DFT results

At the PBEsol with spin–orbit coupling level, NiAs-type IrSn shows a root-mean-square Fermi velocity of 0.76 ×10⁶ m/s, a logarithmic average phonon frequency ω_log of 9.3 meV, an Allen–Dynes root-mean-square phonon frequency ω_2 of 12 meV, a λ⟨(ħω)²⟩ of 56 meV², a phonon energy at which the cumulative electron-phonon coupling λ(ω) reaches half its total of 9.1 meV and an energy of the highest-frequency phonon mode of 26 meV.

At the r²SCAN level, Sc2NiAg in #123 shows a root-mean-square Fermi velocity of 0.54 ×10⁶ m/s, a logarithmic average phonon frequency ω_log of 11 meV, an Allen–Dynes root-mean-square phonon frequency ω_2 of 14 meV, a λ⟨(ħω)²⟩ of 110 meV², a phonon energy at which the cumulative electron-phonon coupling λ(ω) reaches half its total of 9.6 meV and an energy of the highest-frequency phonon mode of 32 meV.

At the r²SCAN level, SrPtIn6 in #123 shows a root-mean-square Fermi velocity of 0.93 ×10⁶ m/s, a logarithmic average phonon frequency ω_log of 8.4 meV, an Allen–Dynes root-mean-square phonon frequency ω_2 of 11 meV, a λ⟨(ħω)²⟩ of 48 meV², a phonon energy at which the cumulative electron-phonon coupling λ(ω) reaches half its total of 9.3 meV and an energy of the highest-frequency phonon mode of 24 meV.

At the r²SCAN level, body-centered cubic K shows a root-mean-square Fermi velocity of 0.84 ×10⁶ m/s, a logarithmic average phonon frequency ω_log of 6.4 meV, an Allen–Dynes root-mean-square phonon frequency ω_2 of 7.4 meV, a λ⟨(ħω)²⟩ of 5.7 meV², a phonon energy at which the cumulative electron-phonon coupling λ(ω) reaches half its total of 7.8 meV and an energy of the highest-frequency phonon mode of 9.8 meV.